First-principles data

crystal	case	theory	remark	result
antiferrodistortive SrTiO3	titanium-site platinum, total spin moment of 0 μB in the 0 charge state and 1 μB in the -1 charge state	r²SCAN	one charge would lose its carrier to a band; depends on the cell's size; may include a distortion of the host itself; this method missed its lab check	ε(0/1−) − Ev 2.67 eV; Ec − ε(0/1−) -0.37 eV
substitutional In on the Se site in freestanding 1T-PtSe2 monolayer	-	HSE	an unsure charge correction; such values missed their lab check	ε(1−/2−) − Ev 2.38 eV; Ec − ε(1−/2−) -0.40 eV; Fermi-level position of the -1/-2 charge-state transition, with the vacuum level as zero -3.75 eV